Computed values

| Crystal | Symmetry | System | Method | Remark | Result |
|---|---|---|---|---|---|
| amorphous mixed oxide of indium, gallium and zinc in the atomic proportions 3:1:1 | - | O atom (bonded to 2 In and 2 Zn; 3.28 Å from the defect) at an O vacancy (charge 0; the missing O was bonded to 3 In and 1 Ga; nearest metals In at 1.7 Å, Ga at 1.7 Å, In at 2.6 Å, In at 2.8 Å and In at 3.5 Å) | DFT (r2SCAN) | not checked against measurements; a learned potential made the glass; with the core hole its sign may differ | initial-state O 1s binding-energy shift (relative to its element's mean in the defect-free film) -0.02 eV; initial-state O 1s binding-energy shift (relative to the same atom without the defect) -0.05 eV |
| bare Ag(111) | - | ordered monolayer of the thiol C11H24S (R-SH → RS* + ½ H2, R = undecyl) | r2SCAN+rVV10 on rev-vdW-DF2 geometries | this kind of calculation missed its lab check; without the metal adatoms that real thiolates bind | packing density with the lowest energy per molecule (out of 3.97, 4.63 and 5.56) 3.97 molecules/nm² |
| Co in place of one Ir atom in the top plane of the Ir(100) surface | - | - | r2SCAN+rVV10 on rescaled rev-vdW-DF2 geometries | the same calculation in rev-vdW-DF2 missed its lab check on pure metals; the real surface reconstructs, unlike this one | substitution energy (Co taken from ferromagnetic solid Co, Ir returned to solid Ir) -0.06 eV; segregation energy (from the like site 3.8 Å deep, negative if this site is favored) -0.23 eV |
| a-InGaZnO₄ (low density, 5.53 g/cc) | - | Ga atom (bonded to 4 O at 1.83 Å), quenched structure 8, no defects | HSE06 on r2SCAN geometries | such values missed their lab check; a learned potential made the glass | quadrupole coupling C_Q of ⁷¹Ga -12.5 MHz |
| sapphire (aluminum(III) oxide) | - | vacancy–Mg complex (VAl–MgAl), charge -1, spin 1/2, about C1 symmetry, nucleus: Al with 6 O at 1.76 to 2.08 Å, 1.92 Å from the atom with the most spin | hybrid DFT (HSE06) | the ground state is unsure | quadrupole coupling eQVzz/h of ²⁷Al -4.62 MHz; field-gradient asymmetry η 0.46; net spin on the atom (in its Voronoi cell) -0.006 electrons; net s spin on the atom (in its PAW sphere) -0.002 electrons; net p spin on the atom (in its PAW sphere) -0.003 electrons; net d spin on the atom (in its PAW sphere) -0.001 electrons |
| gas-phase reaction ReCp(CO)2(PEt3) → ReCp(CO)(PEt3) + CO | - | - | a collision-limit estimate on ωB97M-V//PBE0-D3(BJ) | not checked against measurements | log10 of an upper bound on the high-pressure rate constant in s⁻¹ (200 °C) -12.7; log10 of an upper bound on the high-pressure rate constant in s⁻¹ (300 °C) -7.3; log10 of an upper bound on the high-pressure rate constant in s⁻¹ (400 °C) -3.5 |
| (2,4-dimethylpentadienyl)(ethylcyclopentadienyl)ruthenium adsorbed on α-cristobalite SiO2(101) with 2.4 OSiMe3 and 2.4 OH per nm² | - | 0.61 intact molecules per nm² | r2SCAN+rVV10 | distant slab atoms move, so it may depend on the cell's size; one of several forms of this termination | deformation energy of the surface 0.05 eV; deformation energy of the adsorbate 0.04 eV; interaction energy of the deformed adsorbate and surface -0.68 eV; nonlocal dispersion term of the adsorption energy -0.53 eV |
| gaseous HfCpH⁻ | - | doublet, anion of: (cyclopentadienyl)hydridohafnium | ωB97X-D3(BJ) | - | Hirshfeld charge on the Hf atom -0.14 e; Hirshfeld charge on the cyclopentadienyl ligand -0.58 e; Hirshfeld charge on the lone H on the central Hf -0.28 e; Hirshfeld spin population on the Hf atom 0.79; Hirshfeld spin population on the cyclopentadienyl ligand 0.21; Hirshfeld spin population on the lone H on the central Hf 0.00 |
| amorphous In-Zn oxide (In:Zn = 1:5) | - | O atom (bonded to 4 Zn; 3.06 Å from the defect) at interstitial H (charge -1; as a hydroxyl; nearest metals Zn at 2.4 Å, Zn at 2.5 Å, Zn at 2.5 Å, Zn at 2.6 Å and Zn at 2.7 Å) | LAK on r2SCAN geometries | such values missed their lab check; a learned potential made the glass; metals trap two of the electrons, and in HSE06 such forms are almost never as stable as charge +1; includes a lasting rearrangement of the glass | quadrupole coupling C_Q of ¹⁷O 1.01 MHz |
| tetragonal (P42/nmc) Hf0.5Zr0.5O2 with Sr on 6.25% of the cation sites and compensating vacancies on 3.12% of the O sites | - | clamped to the polar phase's (111) plane at -2% biaxial strain, in its own lowest orientation, one quasi-random Hf15Zr15Sr2O62 cell | r2SCAN+rVV10 | not checked against measurements; the tetragonal cell is distorted, and is tetragonal only on average | mean optical permittivity 4.78 |
| hydroxylated rutile SnO2(110), with 4.7 terminal OH and 4.7 bridging OH per nm², after replacing 0.8 OH per nm² by F | - | reaction OH(surface) + HF(g) → F(surface) + H2O(g), 1.29 nm² surface cell | rev-vdW-DF2//r2SCAN+rVV10 | not checked against measurements; sensitive to the slab's thickness | mean reaction energy (from zero up to this coverage) -0.19 eV |
| boron nitride | F4̄3m | Fe in an interstitial position (Feᵢ) | DFT (r2SCAN) | a lower state may be missing | unpaired electrons (charge +2) 0.0; unpaired electrons (charge +1) 1; unpaired electrons (charge 0) 2; unpaired electrons (charge -1) 1; local moment on the Fe atom (charge +1, in its PAW sphere) 0.84 μB; local moment on the Fe atom (charge 0, in its PAW sphere) 1.73 μB |
| dissociative attachment of a free electron to WF₄ (gas phase, products WF₃⁻ and F) | - | - | CCSD(T)//ωB97X-D3(BJ) | not checked against measurements | thermochemical threshold energy at 0 K 4.14 eV |
| HfB2 | P6/mmm | Ru on B's site | RPBE on r2SCAN geometries | not checked against measurements; may not be converged with the cell's size | solution energy (against bulk Ru and bulk B) 5.80 eV |
| β-Si₃N₄(0001) surface with 6.0 NH₂ and 6.0 NH groups per nm² | - | etch step (*N)2(*NH)Si(NH2) + HCl(g) → (*N)(*NH)SiCl(NH2) + *NH (HCl breaking the Si-N back bond (to *N)), 1.50 nm² surface cell | r2SCAN+rVV10 | - | length of the new Si-Cl bond in the product 2.10 Å; length of the new N-H bond in the product 1.01 Å |
| gas-phase dissociative electron attachment e⁻ + SiMe(OH)3 → Si(OH)3 + CH3⁻ | - | - | CCSD(T)//ωB97X-D3(BJ) | not checked against measurements | thermochemical threshold energy at 0 K 4.10 eV |
| a regular O atom near the interface of amorphous Al2O3 on β-Ga2O3(-201) | - | 1.9 Å into the amorphous Al2O3 from interface 2, total charge +1, reaction: O-H → H on another O, sought towards the channel's middle | DFT (r2SCAN) | one path at one site in one model; only H's modes are counted, with one too many at the saddle; not checked against measurements | zero-point correction to the forward barrier (with hydrogen) -0.112 eV; zero-point correction to the forward barrier (with deuterium) -0.079 eV; zero-point correction to the reverse barrier (with hydrogen) -0.110 eV; zero-point correction to the reverse barrier (with deuterium) -0.078 eV; zero-point correction to the reaction energy (with hydrogen) -0.001 eV; zero-point correction to the reaction energy (with deuterium) -0.001 eV |
| amorphous In-Ga-Zn oxide (In:Ga:Zn = 4:2:3) | - | O atom (bonded to 1 In, 1 Ga and 1 Zn; to 1 In, 1 Ga and 2 Zn without the defect; 3.20 Å from the defect) at an O vacancy holding one H (charge -1; as H on metal; the missing O was bonded to 1 In, 1 Ga and 2 Zn; nearest metals Zn at 1.6 Å, In at 2.0 Å, In at 2.2 Å, Zn at 2.3 Å and Ga at 3.0 Å) | LAK on r2SCAN geometries | such values missed their lab check; a learned potential made the glass; it may ionize in a larger cell; metals trap two of the electrons, and in HSE06 such forms are almost never as stable as charge +1 | quadrupole coupling C_Q of ¹⁷O 3.08 MHz |
| amorphous ternary oxide containing indium and zinc in a mole ratio of 1 to 1 | - | O atom (bonded to 2 In and 2 Zn at 1.95 to 2.23 Å), quenched structure 3, no defects | LAK on r2SCAN geometries | such values missed their lab check; a learned potential made the glass | quadrupole coupling C_Q of ¹⁷O -2.21 MHz |
| gaseous BCl(OMe) | - | name: chloro(methoxo)boron | binary-encounter-Bethe (BEB) theory on Hartree-Fock orbitals with an ωB97M-V threshold | not checked against measurements | peak total electron-impact ionization cross section 8.90 Å²; electron energy at the peak of the ionization cross section 78 eV |
| CH₃CCHCCH₃(ads) on CoSi₂(110) with Co/Si termination | - | - | rev-vdW-DF2 | this method missed its lab check | formation energy (against CH4(g) and H2(g)) 3.38 eV |
| solution reaction HCl + Zr(OH)₃(NHZr(OH)₃) → Zr(OH)₃(NH₂) + ZrCl(OH)₃ (solvent: water) | - | 1 M undissociated species in pure water, implicit solvent only | LC-ωPBE-D3(BJ)/SMD//B3LYP-D4 | checked against only a few measurements | Gibbs energy of reaction at 25 °C -113.2 kJ/mol |
| gaseous SbCl(NHMe) | - | name: chloro(methylamido)antimony | ωB97M-V//ωB97X-D3(BJ) | not checked against measurements | adiabatic ionization energy 7.05 eV |
| one Fe atom on free-standing monolayer 1H-TaS2 with two S vacancies, one in each face and as close as they can be | - | at the transition state for passing through | rev-vdW-DF2 | - | distance from the sheet's mid-plane 0.22 Å; Bader charge of Fe -0.48 e; Hirshfeld moment of Fe 1.23 μB; net spin moment 1.25 μB; shortest Fe-Ta distance 2.30 Å; deformation energy of the sheet 0.70 eV |
| coherent epitaxial Pt film on Al(110) | - | - | r2SCAN+rVV10 | this method missed its lab check on wetting; the first layer mixes with or tears the substrate; includes a change of the substrate itself | energy per atom to add monolayer 1 from the unstrained bulk metal (negative if it wets) -2.12 eV; change in surface energy from the first monolayer, against the bulk metal -3.01 J/m²; binding energy per atom of the first monolayer against free atoms (positive if bound) 8.23 eV |
| neutral Sb atom interacting with a neutral I atom in vacuum | - | state: lowest found, energy reference: free atoms | scalar-relativistic ωB97M-V | not checked against measurements | interaction energy (2.4 Å apart) -1.695 eV |
| amorphous mixed oxide of indium, gallium and zinc in the atomic proportions 10:1:1 | - | In atom (with a share of the trapped electrons; neighbours O at 2.05, 2.10, 2.16 and 2.28 Å; nearest metal In at 2.77 Å; 5.5 Å from the defect) at interstitial H (charge -1; as a hydroxyl; nearest metals In at 2.5 Å, In at 2.6 Å, In at 2.8 Å, In at 2.8 Å and Zn at 3.4 Å) | LAK on r2SCAN geometries | such values missed their lab check, which had only other elements; a learned potential made the glass; it may ionize in a larger cell; metals trap two of the electrons, and in HSE06 such forms are almost never as stable as charge +1 | quadrupole coupling C_Q of ¹¹⁵In -151 MHz; field-gradient asymmetry η 0.29 |
| monoclinic ZrO₂, space group P21/c, with Si on 6.25% and Ti on 6.25% of cation sites | - | zero stress, one Zr₂₈Si₂Ti₂O₆₄ special quasirandom structure (SQS) | DFT-LDA | not checked against measurements; the monoclinic phase is strongly distorted | mean optical permittivity 5.28 |
| cleavage of the Si–Ge bond by aqueous HF₂⁻ in the SiHF₂-GeH₃ cluster model of SiGe | - | 1 M etchant, 3 more waters treated explicitly, associative channel | PBE0-D3(BJ)/SMD//B3LYP-D4 | this method missed its lab check | Gibbs energy of the product complex relative to the separated reactants (25 °C) -105.6 kJ/mol |
| PF₃⁻ formation via the gas-phase ion-pair process Ir(PF₃) + e → PF₃⁻ + Ir⁺ + e | - | - | ωB97M-V//ωB97X-D3(BJ) | not checked against measurements; a ground state's spin is unsure | thermochemical threshold energy at 0 K 11.64 eV |
| amorphous In-Ga-Zn oxide (In:Ga:Zn = 5:1:3) | - | O atom (bonded to 3 In and 1 Zn; 2.51 Å from the defect) at interstitial H (charge -1; as a hydroxyl; nearest metals Zn at 2.5 Å, Zn at 2.6 Å, Zn at 2.6 Å, In at 2.9 Å and In at 2.9 Å) | LAK on r2SCAN geometries | such values missed their lab check; a learned potential made the glass; metals trap two of the electrons, and in HSE06 such forms are almost never as stable as charge +1; includes a lasting rearrangement of the glass | quadrupole coupling C_Q of ¹⁷O 1.77 MHz |
| vacuum-separated Hf₀.₅Zr₀.₅O₂ (1̄01) slab containing 8 cation layers and constructed from the monoclinic structure (space group P21/c) | - | strained -1.5% along both in-plane axes, Hf and Zr on alternating atomic planes, nothing adsorbed | r2SCAN on r2SCAN+rVV10 geometries | not checked against measurements | surface energy (mean of both faces, relative to the equally strained crystal) 1.51 J/m2; energy relative to the bulk monoclinic (P21/c) phase without strain 420.2 meV per cation; energy of the equally strained crystal that it was cut from relative to the bulk monoclinic (P21/c) phase without strain 19.8 meV per cation; magnitude of the difference between its faces' vacuum levels 0.00 eV |